amorphous Al$_2$O$_3$ surface at a coverage of 7.2 OH per nm², C atom (in C12H31MoN4; bonded to 3 H and N; C-N 1.46 Å; one of 3 alike) of reacted Mo(NtBu)2(NMe2)2 (turned into C12H31MoN4 (with H from the slab, on O)), 0.45 nm⁻² coverage
functional: r2SCAN+rVV10
remark: one small patch, and a learned potential made the glass; the surface is metastable, as it has a lower form; other products may be lower
smallest bond length d(C–H): 1.09 Å
maximum bond distance r$_{max}$(C–H): 1.10 Å
vertical position with respect to the top non-H surface atom prior to adsorption: 0.6 Å

bare Ir(111) substrate, ordered monolayer of the carboxylic acid C5H10O2 (R-COOH → RCOO* + ½ H2, R = butyl), 4.49 molecules/nm², 2 per cell
functional: rev-vdW-DF2
N$_{gauche}$ in the tails: 0 per cell
avg. no. of bonds to substrate: 2 per molecule
mean bond length between adsorbate O and surface Ir: 2.12 Å

an O vacancy near the interface of orthorhombic Hf0.5Zr0.5O2(100) on amorphous SiO2, 5.7 Å into the amorphous SiO2 from interface 1
functional: HSE06
remark: one site in one model; a metastable level; includes a wider rearrangement of the stack; this method missed its lab check
defect charge transition energy (+2/+1) above the valence band edge of orthorhombic Hf$_{0.5}$Zr$_{0.5}$O$_2$: 3.38 eV
defect charge transition energy (+1/0) above the valence band edge of orthorhombic Hf$_{0.5}$Zr$_{0.5}$O$_2$: 3.00 eV

amorphous In-Ga-Zn oxide (In:Ga:Zn = 4:2:3), O atom (bonded to 2 In and 1 Ga; to 2 In, 1 Ga and 1 Zn without the defect; 2.51 Å from the defect) at an O vacancy (charge +2; the missing O was bonded to 4 In; nearest metals In at 2.3 Å, In at 2.5 Å, In at 2.6 Å, Zn at 3.2 Å and In at 3.4 Å)
functional: r²SCAN
remark: such values missed their lab check; a learned potential made the glass
¹⁷O C_Q: 5.02 MHz
electric-field-gradient (EFG) asymmetry η: 0.30

amorphous 2:1:3 indium-gallium-zinc oxide, O atom (of those within 4 Å) whose 1s level changes most at interstitial H (charge -1)
functional: LAK on r2SCAN geometries
remark: such values missed their lab check; a learned potential made the glass; some sites aren't minima in HSE06; some sites include a lasting rearrangement of the glass; most sites probably have a lower form
site-averaged magnitude of C_Q for ¹⁷O coordinated to 2 In and 1 Zn (3 sites): 3.53 MHz
¹⁷O quadrupole coupling constant magnitude C_Q averaged over the 3 sites where the ¹⁷O bonds to 1 In, 1 Ga and 1 Zn: 4.21 MHz
¹⁷O quadrupole coupling constant magnitude C_Q averaged over the 3 sites where the ¹⁷O bonds to 1 In, 1 Ga and 2 Zn: 3.12 MHz
site-averaged magnitude of C_Q for ¹⁷O coordinated to 1 In and 3 Zn (3 sites): 1.56 MHz

V_Ga near the interface of SiO$_2$ with the (1-100) face of GaN, depth 3.4 Å in GaN from interface 2, 4 N nearest neighbours
functional: HSE06
remark: one site in one model; the defect moves or rebonds away from this site; this method missed its lab check
Fermi level position above the GaN VBM where the stable charge state changes between +3 and +2: 0.89 eV
conduction band minimum of GaN minus the (+3/+2) charge transition level: 2.32 eV
+3/+2 CTL referenced to the VBM of amorphous SiO$_2$: 2.16 eV
E$_C$ − E$_t$ (+3/+2, a-SiO$_2$): 5.31 eV
Fermi level position above the GaN VBM where the stable charge state changes between +2 and 0: 0.93 eV
conduction band minimum of GaN minus the (+2/0) charge transition level: 2.29 eV

2H-AlN, Hf$_\text{Al}$-Ti$_\text{Al}$ complex, charge 0, spin 1, about C1 symmetry, nucleus: Ti with 4 N at 1.99 to 2.11 Å, part of the defect and with the most spin
functional: HSE06
remark: transition-metal guests' couplings missed their lab check; much of the isotropic part may be the PAW potential's error; the orbital term is left out, and may be large
smallest-magnitude principal value of the ⁴⁷Ti hyperfine tensor: -1.43 MHz
⁴⁷Ti hyperfine matrix eigenvalue with the second-largest absolute value: 16.3 MHz
⁴⁷Ti principal hyperfine coupling constant (largest in magnitude): 26.2 MHz
core spin-polarisation contribution to the ⁴⁷Ti Fermi contact term: 34.0 MHz

OH-terminated β-Ga$_2$O$_3$(010) with 5.8 terminal and 5.8 bridging hydroxyls per nm², surface O atom (bonded to H and Ga, and to Zr of the adsorbate; accepting an H bond from O; 0.5 Å below the adsorbate-free surface's top heavy atom) beside the adsorbed product of the step O-H* + ZrCp(NMe2)3 → O-Zr(C5H5)(NMe2)2* + HNMe2, 0.73 nm⁻² coverage
functional: PBEsol ΔSCF on r2SCAN+rVV10 geometries
remark: its lab check passed, but had no case like this; the product may have lower forms
E$_B$(O 1s) (adsorbate-free surface E$_{vac}$ = 0, calibrated to one experimental line): 536.63 eV
O 1s binding energy shift relative to the substrate peak: 0.86 eV

Si–H oxidation in Si(SiH$_3$)$_3$–H (Si model cluster) by HO$_2$⁻(aq), stepwise oxidation mechanism, +1 explicit H2O, 1 M etchant
functional: ωB97M-V/C-PCM//B3LYP-D4
remark: this method missed its lab check; in ωB97M-V/SMD it lies below a neighboring minimum, so is no barrier from that side; with so few waters the separated reactants lie too high, so the etchant seems too reactive
Gibbs free energy of the first transition state (Si-O bond formation) relative to the separated reactants at 25 °C: 11.2 kJ mol⁻¹

reaction Al(acac)I* → AlI* + acac* on Al-terminated Ni2Al3(10-11), acac: acetylacetonate
functional: optB88-vdW//rev-vdW-DF2
remark: the same calculation in rev-vdW-DF2 missed its lab check
activation energy (E$_a$) relative to the adsorbed reactant state: 1.09 eV

Sb at the Σ19 (116)[1-10] symmetric tilt grain boundary in bcc Mo, area per solute atom of 0.61 nm²
functional: r²SCAN
remark: not checked against measurements
solute energy at the most stable free-surface site on either side of the fracture, relative to substitutional solution in bulk Mo (negative = segregates): -3.43 eV

wurtzite BeO, B$_\text{Be}$-V$_\text{Be}$ complex, charge state -1
functional: r²SCAN
Bader charge on a single O atom at 1.0 Å from the defect centre: -1.66 e
Bader charge on a single O atom at 1.7 Å from the defect centre: -1.69 e
average net Bader charge of 4 beryllium atoms at a distance of 2.3 Å from the defect centre: 1.72 e
average net Bader charge of 2 oxygen atoms at a distance of 2.3 Å from the defect centre: -1.68 e
average net Bader charge of 2 oxygen atoms at a distance of 2.6 Å from the defect centre: -1.69 e
Bader charge on a single O atom at 3.0 Å from the defect centre: -1.69 e

the aqueous cleavage of the Ti-O bond of Ti(OSiH3)2(OH)-OSiH3 (a cluster model of a silicate of Ti) by H2O2 (keeping its O-O bond), 3 further explicit waters, etchant at 1 mol/L, a path on which the metal first binds the new group
functional: r2SCAN-D4/SMD//B3LYP-D4
remark: this method missed its lab check; includes the metal's uptake of water; the metal may hold too few waters; forms with a further bridge, which can be much lower, were left out
Gibbs free energy at 25 °C of the 3rd intermediate (bond uncleaved, newly coordinated non-aqua ligand on the metal) minus that of the isolated reactants: -10.1 kJ mol⁻¹
Gibbs energy of I4 with respect to the separated reactants at 25 °C, intact-bond species with a new non-water group on the metal: -11.0 kJ mol⁻¹
Gibbs energy of the fifth intermediate relative to the separated reactants (with the bond whole and a new group other than water on the metal, 25 °C): -14.9 kJ/mol
Gibbs free energy of the fifth transition state (Ti–O bond cleavage) relative to the separated reactants at 25 °C: 0.0 kJ mol⁻¹
Gibbs free energy of the product complex relative to the separated reactants at 25 °C: -10.9 kJ mol⁻¹

tetragonal GeO$_2$, N$_\text{O}$-N$_\text{O}$ complex, charge 0, spin 1, about C2h symmetry, nucleus: Ge with 5 O at 1.88 to 1.89 Å and 1 N at 1.94 Å, 1.94 Å from the atom with the most spin, mean of 2 alike
functional: HSE06
remark: the isotropic part lacks core polarization
isotropic ⁷³Ge hyperfine constant: 7.50 MHz
⁷³Ge anisotropic hf coupling A$_{aniso}$ (A∥ = A$_{iso}$ + 2A_aniso): 0.22 MHz

the reaction AlH3(N(CH3)3)* → AlH3* + N(CH3)3* on Al/Rh-terminated RhAl(110) precovered with 15.8 Rh per nm², 1.01 nm² cell
functional: harmonic transition-state theory on optB88-vdW//rev-vdW-DF2
remark: the same calculation in rev-vdW-DF2 missed its lab check on clean surfaces' barriers; only an estimate, as no saddle converged; may be too fast, as any rise to the separated fragments isn't counted
log10 of the reaction probability per gas-surface collision at 300 °C: 0.0

clean hexagonal La$_2$O$_3$(0001), F atom (bonded to 2 La of the surface) of reacted F2 (split into 2 × F (on La)), 0.83 nm⁻² coverage
functional: r2SCAN+rVV10
remark: other products may be lower
shortest F–La bond length to the surface: 2.33 Å
length of the longest bond from fluorine to surface lanthanum: 2.38 Å
vertical position with respect to the top non-H surface atom prior to adsorption: 0.7 Å